Computed values

At the rev-vdW-DF2//r²SCAN+rVV10 level, the reaction HfCp(NMe2)3 → Hf(C5H5)(NMe2)2* + NMe2* (HfCp(NMe2)3 = (cyclopentadienyl)tris(dimethylamido)hafnium) on hydroxylated wurtzite ZnO(0001) (5.6 bridging OH/nm²) (supercell area of 1.08 nm²) (remark: r2SCAN+rVV10 missed its lab check on barriers; a lower, reacted state exists; includes a rearrangement of the surface; the adsorbed molecule has a nearly broken bond; the polar slab has an unscreened field; the saddle may be that of another motion) shows a reaction barrier from the adsorbed state of 0.71 eV.

At the rev-vdW-DF2//r²SCAN+rVV10 level, the reaction Ni(dmap)2 → Ni(dmap)* + dmap* (Ni(dmap)2 = bis(1-dimethylamino-2-propoxo)nickel) on clean (0001) facet of Ru (supercell area of 1.57 nm²) (remark: r2SCAN+rVV10 missed its lab check on barriers; the adsorbed molecule has a nearly broken bond; the saddle may be that of another motion) shows a reaction barrier from the adsorbed state of 0.03 eV.

According to r²SCAN+rVV10, the reaction O-H* + Ru(dmbd)(CO)3 → O-Ru(CO)3(dmbd·H)* (Ru(dmbd)(CO)3 = tricarbonyl(2,3-dimethylbutadiene)ruthenium) on TiN(111) ending in a complete oxygen layer at the would-be nitrogen sites, with every third O atom bonded to H (supercell area of 0.93 nm²) (remark: this method missed its lab check on barriers; crowded by its periodic images) has a reaction barrier from the adsorbed state of 1.58 eV and an ETS − E(separated reactants) of 0.73 eV.

According to ωB97M-V//r²SCAN+rVV10, the reaction O-H* + RuCp2 → O-Ru(C5H5)* + CpH (RuCp2 = bis(cyclopentadienyl)ruthenium) on hydroxylated monoclinic HfO2(-111), with 2.3 terminal OH and 2.3 bridging OH per nm² (1.31 nm² cell) (remark: r2SCAN+rVV10 missed its lab check on barriers; the reference surface relaxed to a lower form) has a reaction barrier from the adsorbed state of 2.28 eV and an ETS − E(separated reactants) of 1.36 eV.